Simulation summary

Compound	Space group	Case	Functional	Average nearest-neighbor distance [Å]	Geometric slab thickness excluding atomic radii [Å]	Shortest interatomic distance d_min [Å]
Ba₅CaMg₄	No. 123	(101) surface plane, slab thickness = 16.7 Å	r²SCAN	3.721	16.12	3.277